| Crystal | Symmetry | Functional | Result |
|---|---|---|---|
| Ta5Mo | C2/m, monoclinic | PET-OMat-S (machine-learned potential) | volume 18 Å³ per atom |
| CsRbInBr5 | Pmmm | HSE06 | density 3.656 g/cm³; mean distance to the nearest neighbour 2.969 Å; lattice constant a 5.488 Å; lattice constant b 7.697 Å; lattice constant c 7.878 Å; mean distance from Cs to its 10 nearest neighbours 3.923 Å |